First-principles data

derived from AMSET without the carriers' screening of phonons (r2SCAN's bands fitted to HSE06's, with spin-orbit coupling), and from the phonons' Boltzmann equation (r2SCAN+rVV10) gives ZrSnTe₃ (space group Pnma) a figure of merit zT at 600 K and optimal hole doping, with κl scaled from its 300 K value of 0.81.
derived from AMSET without the carriers' screening of phonons (r2SCAN's bands fitted to HSE06's, with spin-orbit coupling), and from the phonons' Boltzmann equation (r2SCAN+rVV10) predicts that digallium pentatelluride (space group C2/m) (temperature: 300) has a figure of merit zT at 600 K and optimal hole doping, with κl scaled from its 300 K value of 0.39.